Compound & Space group & System & expt. & Method & Mean-field T$_C$ from linear-response exchange parameters [K] & θ$_{CW}$ (linear response) [K] & Energy width of the spin-wave dispersion from a linear-response (LR) calculation [meV] \\
\hline
Co2MnSn & Fm-3m & transition: Curie & Curie-Weiss temperature = 870 K & r²SCAN linear response & 1174 & 1002 & 588 \\